DFT results

compound; space group; system; theory; remark; minimum Na–As interatomic distance in charge state +1 [Å]; magnitude of the Na displacement from its lattice site for defect charge +1 [Å]
InAl3As4; P-43m, cubic; Na replacing In (Na_In), alloy with ordered site occupancies; DFT-HSE06; this charge state isn't settled; 2.78; 0.07